MnS2 [P63mc], -3.6% biaxial strain in the (0001) plane by r2SCAN+rVV10 → net spin moment 0.99 Bohr magnetons per atom
Ac2 K1 Os1 Se6 [No. 225] by WC → net spin moment 0.11 Bohr magnetons per atom